Computed values

| formula | system | method | remark | log10 equilibrium constant (25 °C) |
|---|---|---|---|---|
| formation of [WO₂(C₂H₃O₂)(OH)(H₂O)₂] and H₂O from [WO₂(OH)₂(H₂O)₂] and C₂H₄O₂ in aqueous solution | ligand, in any protonation state: acetate | DLPNO-CCSD(T)/CBS//B3LYP-D4 plus ωB97M-V/SMD solvation with no outer waters | not checked against measurements, and ωB97M-V/SMD's mean absolute error on binding constants is 9.3 log units | -0.7 |